Crystal, Space group, Case, Functional, Remark, Result
Al4SnGeTe2, I-42m, -, HSE06, -, computed least direct gap 1.44 eV
Sc4MgLi2Ge2Si6O24, "P-1, No. 2", -, HSE06, -, computed least direct gap 6.26 eV
HgGaAsBr2, Fddd, -, HSE06, -, computed least direct gap 2.34 eV
Li7I8, "C2/m, No. 12", -, HSE06, -, computed least direct gap 2.88 eV
ZrLu2S5, "C2/m, No. 12", -, HSE06, -, computed least direct gap 2.48 eV
CuGeF6, P-1, -, r2SCAN+U, -, computed least direct gap 3.00 eV
ScYTe2Se2, "C2/c, No. 15", -, HSE06, -, computed least direct gap 1.22 eV
Al2MgSiAs4, "P-42m, No. 111", -, HSE06, -, computed least direct gap 1.37 eV
monazite-type CaSO4, P21/c, -, HSE06, -, computed least direct gap 7.87 eV
KCuGeS3, C2/c, -, HSE06, -, computed least direct gap 1.21 eV
ZnAg2O2, "C2/c, No. 15", -, HSE06, -, computed least direct gap 1.38 eV
SmPN2, Pmmn, -, r2SCAN, 4f levels left out, computed least direct gap 2.09 eV
Mg3Ni4O8, R-3m, -, r2SCAN+U, -, computed least direct gap 1.57 eV
La3BiO7, Cmcm, -, HSE06, -, computed least direct gap 3.20 eV; density 7.04 g/cm³; energy above competing phases -43 meV/atom
Ac2O3, "C2/m, No. 12", -, HSE06, -, computed least direct gap 4.76 eV; computed band gap with spin-orbit coupling 4.51 eV
Mn3Ca2O8, "R-3m, No. 166", -, HSE06, -, computed least direct gap 3.56 eV; density 4.13 g/cm³; energy above competing phases 38 meV/atom
BiMgCdAlTe2, P63mc, -, HSE06, -, computed least direct gap 1.02 eV
o-P2O5, -, -, HSE06, -, computed least direct gap 7.63 eV
Ti2ScNaO6, "R3, No. 146", -, PBE0, -, computed least direct gap 6.05 eV; density 3.90 g/cm³; energy above competing phases 2 meV/atom
Ag3PSe4, "R3, No. 146", NSP calculation, r2SCAN+rVV10, -, computed least direct gap 0.81 eV
Rb2BrCl5, "Pmn2_1, No. 31", -, HSE06, -, computed least direct gap 3.83 eV; computed band gap with spin-orbit coupling 3.73 eV
WTmB4, "Pbam, No. 55", -, HSE06, 4f levels left out, computed least direct gap 0.57 eV
Hg3O2, "R32, No. 155", -, HSE06, -, computed least direct gap 2.27 eV
FeBaN2, "C2/c, No. 15", -, HSE06, -, computed least direct gap 1.23 eV